Calculated properties

Compound; System; Method; Remark; Result
a free-standing (112) film of 8 cation layers cut from tetragonal (P42/nmc) Hf0.5Zr0.5O2; indexed on a 3.6 × 3.6 × 5.2 Å cell, Hf and Zr in alternate planes, with 3 × (O replaced by NH) on each face per 37 Å² cell; LDA on r²SCAN+rVV10 geometries; "not checked against measurements; it may have no barrier to the lower form; only metastable"; "surface energy (mean of both faces, relative to the crystal and free NH3 and H2O at 0 K) 2.9 J m⁻²; total energy referenced to the monoclinic (P21/c) bulk crystal and isolated NH3 and H2O at T = 0 K 909.2 meV per cation"
freestanding (010)-oriented antipolar Pbca ZrO2 thin film with a thickness of 6 cation layers; +1.5% biaxially strained bare slab, indexed to a 10.1 × 5.3 × 5.1 Å cell; r²SCAN on r²SCAN+rVV10 geometries; "not checked against measurements; it may have no barrier to the lower form; only metastable"; "surface energy (mean of both faces, relative to the equally strained crystal) 1.6 J m⁻²; energy with respect to strain-free monoclinic bulk (P21/c) 485.3 meV per cation; absolute value of the vacuum-level discontinuity across the film 0.00 eV"